## gaseous CF3CHO, name: trifluoroacetaldehyde
r²SCAN-D4//ωB97X-D3(BJ) results
adiabatic ionization energy: 10.70 eV

## gas-phase dissociative ionization e⁻ + BCl(OiPr) → BCl⁺ + OiPr + 2 e⁻
CCSD(T)//ωB97X-D3(BJ) results
remark: not checked against measurements
thermochemical threshold energy at 0 K: 14.12 eV

## (3NH2 + NH3)/AlN(0001) with one adsorbate on each top-layer Al, C atom (bonded to 3 H and Al; one of 3 alike) of intact adsorbed AlMe3, coverage 1.00 per nm²
PBEsol ΔSCF on r²SCAN+rVV10 geometries results
remark: not checked against measurements; the slab has an unscreened polarization field
core-level C 1s binding-energy shift (relative to C bonded to 3 H and Al in gaseous AlMe3): -2.42 eV

## amorphous indium zinc oxide with an atomic In:Zn ratio of 1:1, O atom (neighbours In at 2.11 Å (which has 4 O), In at 2.17 Å (5 O), In at 2.21 Å (6 O), In at 2.53 Å (4 O); 3.21 Å from the defect) at an O vacancy (charge +1; the missing O was bonded to 3 In and 1 Zn; nearest metals In at 2.1 Å, In at 2.5 Å, Zn at 2.6 Å, In at 2.9 Å and Zn at 3.4 Å)
DFT-r2SCAN results
remark: not checked against measurements; a learned potential made the glass; it may ionize in a larger cell; this form is never the stable one in HSE06
isotropic ¹⁷O hyperfine coupling: -100 MHz
principal ¹⁷O hyperfine value (smallest in size): -89.0 MHz
principal ¹⁷O hyperfine value (middle in size): -89.0 MHz
principal ¹⁷O hyperfine value (largest in size): -122 MHz

## dissociation of adsorbed CH3CH2C into CH3CHC* and H* on Si-terminated NiSi2(111)
optB88-vdW//rev-vdW-DF2 results
remark: not checked against measurements
reaction energy (each species adsorbed separately): -0.06 eV

## HNEt2 adsorbed on β-Si3N4(0001) with 6.0 NH2 and 6.0 NH per nm², coverage 0.67 per nm², intact
r²SCAN+rVV10 results
shortest hydrogen bond (N-H···N, from the surface's H to the acceptor): 2.09 Å

## cubic cobalt disilicide (CoSi2) (space group Fm-3m), silicon-site ruthenium
RPBE results
remark: not checked against measurements
formation energy relative to that of Ru's most stable site (extreme Co-rich limit, where a native defect costs no energy): 0.79 eV
formation energy relative to that of Ru's most stable site (extreme Si-rich limit, where a native defect costs no energy): 1.67 eV
formation energy relative to that of Ru's most stable site (chemical potentials midway between their two extremes): 1.01 eV

## gas-phase silylation Ir(acac)(cod) + Si2H6 → Ir(SiH3)(cod) + SiH3OC(CH3)(CHC(CH3)(O)), acac: acetylacetonate, cod: 1,5-cyclooctadiene
ωB97M-V//ωB97X-D3(BJ) results
remark: not checked against measurements; a far lower saddle may exist
transition-state enthalpy at 298 K (relative to the separated reactants, singlet path, step 1 of 2): 44.7 kJ/mol